* ligand-exchange pathway from GaF3 + Si2H6 to GaHF2 + SiH3SiH2F in the gas phase: transition-state theory with Eckart tunneling on r2SCAN-D4//ωB97X-D3(BJ) (remark: not checked against measurements; overstated, as the saddle lies below the reactants) log10 k at 100 °C (high-pressure limit, k in cm³ molecule⁻¹ s⁻¹) -13.8, log10 k at 200 °C (high-pressure limit, k in cm³ molecule⁻¹ s⁻¹) -13.8, log10 k at 300 °C (high-pressure limit, k in cm³ molecule⁻¹ s⁻¹) -13.8, log10 k at 400 °C (high-pressure limit, k in cm³ molecule⁻¹ s⁻¹) -13.7
* reaction RuCl2(CO)3(g) + SiH4(g) → Ru(SiH3)Cl(CO)3(g) + HCl(g): transition-state theory with Eckart tunneling on PW6B95-D3(BJ)//ωB97X-D3(BJ) (remark: not checked against measurements) log10 k at 100 °C (high-pressure limit, k in cm³ molecule⁻¹ s⁻¹) -14.6, log10 k at 200 °C (high-pressure limit, k in cm³ molecule⁻¹ s⁻¹) -14.3, log10 k at 300 °C (high-pressure limit, k in cm³ molecule⁻¹ s⁻¹) -14.1, log10 k at 400 °C (high-pressure limit, k in cm³ molecule⁻¹ s⁻¹) -13.9
* gas-phase protolytic ligand exchange between Al(CH3)3 and HN(CH3)2 forming Al(N(CH3)2)(CH3)2 and CH4: transition-state theory with Eckart tunneling on r2SCAN-D4//ωB97X-D3(BJ) (remark: the same calculation in ωB97M-V missed its lab check on rates) log10 k at 100 °C (high-pressure limit, k in cm³ molecule⁻¹ s⁻¹) -13.8, log10 k at 200 °C (high-pressure limit, k in cm³ molecule⁻¹ s⁻¹) -13.9, log10 k at 300 °C (high-pressure limit, k in cm³ molecule⁻¹ s⁻¹) -14.0, log10 k at 400 °C (high-pressure limit, k in cm³ molecule⁻¹ s⁻¹) -14.0
* the gas-phase insertion SiH2Cl2 + SiCl2 → SiH2ClSiCl3: transition-state theory with Eckart tunneling on CCSD(T)//ωB97X-D3(BJ) (remark: the same calculation in ωB97M-V missed its lab check on rates; may be far slower at low pressure) log10 k at 100 °C (high-pressure limit, k in cm³ molecule⁻¹ s⁻¹) -22.0, log10 k at 200 °C (high-pressure limit, k in cm³ molecule⁻¹ s⁻¹) -20.5, log10 k at 300 °C (high-pressure limit, k in cm³ molecule⁻¹ s⁻¹) -19.5, log10 k at 400 °C (high-pressure limit, k in cm³ molecule⁻¹ s⁻¹) -18.7
* gas-phase ligand exchange MoH2Cp2 + SiH2Cl2 → MoHCp2Cl + SiH3Cl: transition-state theory with Eckart tunneling on PW6B95-D3(BJ)//ωB97X-D3(BJ) (remark: not checked against measurements) log10 k at 100 °C (high-pressure limit, k in cm³ molecule⁻¹ s⁻¹) -31.1, log10 k at 200 °C (high-pressure limit, k in cm³ molecule⁻¹ s⁻¹) -27.6, log10 k at 300 °C (high-pressure limit, k in cm³ molecule⁻¹ s⁻¹) -25.3, log10 k at 400 °C (high-pressure limit, k in cm³ molecule⁻¹ s⁻¹) -23.6
* gas-phase abstraction Ru(C2H5)Cp(CO)2 + NH2 → Ru(CH3CH)Cp(CO)2 + NH3: transition-state theory with Eckart tunneling on r2SCAN-D4//ωB97X-D3(BJ) (remark: not checked against measurements) log10 k at 100 °C (high-pressure limit, k in cm³ molecule⁻¹ s⁻¹) -11.8, log10 k at 200 °C (high-pressure limit, k in cm³ molecule⁻¹ s⁻¹) -12.1, log10 k at 300 °C (high-pressure limit, k in cm³ molecule⁻¹ s⁻¹) -12.3, log10 k at 400 °C (high-pressure limit, k in cm³ molecule⁻¹ s⁻¹) -12.4
* gas-phase ligand exchange Ru(C2H5)Cp(CO)2 + SiCl4 → RuCpCl(CO)2 + SiCl3CH2CH3: transition-state theory with Eckart tunneling on PBE0-D3(BJ)//ωB97X-D3(BJ) (remark: not checked against measurements; part of the path wasn't followed, so the barrier may be higher) log10 k at 100 °C (high-pressure limit, k in cm³ molecule⁻¹ s⁻¹) -35.3, log10 k at 200 °C (high-pressure limit, k in cm³ molecule⁻¹ s⁻¹) -31.1, log10 k at 300 °C (high-pressure limit, k in cm³ molecule⁻¹ s⁻¹) -28.4, log10 k at 400 °C (high-pressure limit, k in cm³ molecule⁻¹ s⁻¹) -26.5
* gas-phase reaction H2O + cyclo[CH2SiH2CH2SiH2] → CH3SiH2CH2SiH2OH, second reactant: a molecular model of a carbosilane ring of two Si; surface modeled: a low-k organosilicate: transition-state theory with Eckart tunneling on ωB97M-V//ωB97X-D3(BJ) (remark: not checked against measurements) log10 k at 100 °C (high-pressure limit, k in cm³ molecule⁻¹ s⁻¹) -31.4, log10 k at 200 °C (high-pressure limit, k in cm³ molecule⁻¹ s⁻¹) -27.5, log10 k at 300 °C (high-pressure limit, k in cm³ molecule⁻¹ s⁻¹) -25.0, log10 k at 400 °C (high-pressure limit, k in cm³ molecule⁻¹ s⁻¹) -23.2
* formation of SiH2ClSiClF2 from SiH2Cl2 and SiF2 via gas-phase insertion: transition-state theory with Eckart tunneling on ωB97M-V//ωB97X-D3(BJ) (remark: this method missed its lab check on rates; may be far slower at low pressure) log10 k at 100 °C (high-pressure limit, k in cm³ molecule⁻¹ s⁻¹) -24.1, log10 k at 200 °C (high-pressure limit, k in cm³ molecule⁻¹ s⁻¹) -22.0, log10 k at 300 °C (high-pressure limit, k in cm³ molecule⁻¹ s⁻¹) -20.7, log10 k at 400 °C (high-pressure limit, k in cm³ molecule⁻¹ s⁻¹) -19.7
* the gas-phase reaction HfCpCl3 + HOSiH2OSiH2OH → Hf(OSiH2OSiH2OH)CpCl2 + HCl, path: proton relay through the neighboring OH; second reactant: a molecular model of a pair of neighbouring silanols; surface modeled: silica: transition-state theory with Eckart tunneling on ωB97M-V//ωB97X-D3(BJ) (remark: not checked against measurements; the direct proton transfer may be lower) log10 k at 100 °C (high-pressure limit, k in cm³ molecule⁻¹ s⁻¹) -17.9, log10 k at 200 °C (high-pressure limit, k in cm³ molecule⁻¹ s⁻¹) -17.8, log10 k at 300 °C (high-pressure limit, k in cm³ molecule⁻¹ s⁻¹) -17.8, log10 k at 400 °C (high-pressure limit, k in cm³ molecule⁻¹ s⁻¹) -17.7
* the gas-phase protolysis Ir(CH2CHCH2)(CO)3 + HCl → IrCl(CO)3 + CH3CHCH2: transition-state theory with Eckart tunneling on ωB97M-V//ωB97X-D3(BJ) (remark: this method missed its lab check on rates; part of the path wasn't followed, so the barrier may be higher) log10 k at 100 °C (high-pressure limit, k in cm³ molecule⁻¹ s⁻¹) -20.4, log10 k at 200 °C (high-pressure limit, k in cm³ molecule⁻¹ s⁻¹) -18.9, log10 k at 300 °C (high-pressure limit, k in cm³ molecule⁻¹ s⁻¹) -17.9, log10 k at 400 °C (high-pressure limit, k in cm³ molecule⁻¹ s⁻¹) -17.2
* homogeneous gas reaction WO2Cl2 + SiH4 → WH(O)(SiH3O)Cl2 (addition route): transition-state theory with Eckart tunneling on ωB97M-V//ωB97X-D3(BJ) (remark: not checked against measurements; may be far slower at low pressure) log10 k at 100 °C (high-pressure limit, k in cm³ molecule⁻¹ s⁻¹) -23.0, log10 k at 200 °C (high-pressure limit, k in cm³ molecule⁻¹ s⁻¹) -20.9, log10 k at 300 °C (high-pressure limit, k in cm³ molecule⁻¹ s⁻¹) -19.6, log10 k at 400 °C (high-pressure limit, k in cm³ molecule⁻¹ s⁻¹) -18.6